potassium lithium cobalt oxide KLiCo2O4 (space group No. 166); GGA-PBEsol; ΔHf -1.4 eV per atom
barium gold germanide BaAuGe (space group No. 187); r²SCAN; ΔHf -0.7 eV per atom
cesium gallium oxide CsGaO2 (space group No. 122); r²SCAN; ΔHf -2.0 eV per atom
LuB2C2 (space group No. 127); r²SCAN; ΔHf -0.5 eV per atom
Ba3(BO3)(PO4) (space group No. 186); r²SCAN; ΔHf -3.1 eV per atom
KSeCN (space group No. 2); r2SCAN+rVV10; ΔHf -0.4 eV per atom
SrTeI (space group No. 14); r2SCAN+rVV10; ΔHf -1.6 eV per atom
NaBO2 (space group No. 167); r²SCAN; ΔHf -2.3 eV per atom; vs observed: NaBO2 (trigonal, R-3c): formation enthalpy = -976 kJ/mol (298 K)